DFT results

## Pt2Si in I4/mmm, in shear on (010) along [100], other stresses relaxed
RPBE results
remark: not checked against measurements; the crystal gives way abruptly
engineering shear strain at the peak stress: 3.9 %

## cubic NaCl in Fm3̄m, pure shear stress on the (001) plane in the [110] direction
r²SCAN results
remark: not checked against measurements
engineering shear strain at the peak stress: 31.5 %

## orthorhombic PdSi in Pnma, MnP structure with b < a < c, sheared on the (010) plane in the [100] direction, remaining stresses relaxed to zero
RPBE results
remark: not checked against measurements
engineering shear strain at the peak stress: 19.2 %

## cubic CdTe in F4̄3m, pure shear stress on the (110) plane in the [001] direction
RPBE results
remark: not checked against measurements
engineering shear strain at the peak stress: 28 %

## monoclinic Sn₄Ni₃ in C2/m, Ni3Sn4-type structure, axes b < c < a, β = 105°, in shear on (001) along [010], other stresses relaxed
PBEsol results
remark: not checked against measurements
engineering shear strain at the peak stress: 17.5 %